First-principles data

[DFT-r2SCAN] LiSnSb (space group P4/nmm), (211) surface: surface energy = 0.36 J/m²
[DFT-r2SCAN] LuHO (space group F-43m), (110) surface: surface energy = 1.22 J/m²
[r2SCAN+rVV10] PbBi2Te4 (space group C2/c), (111) slab: surface energy = 0.36 J/m²
[r2SCAN+rVV10] HfTaAs2 (space group P-6m2), (11-24) slab: surface energy = 1.95 J/m²
[DFT-PBEsol] Sn7Sb2Te2 (space group R-3m), (10-11) slab (remark: perhaps lowered by a distortion): surface energy = 0.41 J/m²
[DFT-PBEsol] Al3Si2 (space group Pmma), (013) surface: surface energy = 1.09 J/m²
[DFT-r2SCAN] MgSiAs2 (space group C222), (710) slab (remark: may be polar): surface energy = 0.74 J/m²
[DFT-r2SCAN] LiHf3B8 (space group P6/mmm), (0001) slab: surface energy = 0.81 J/m²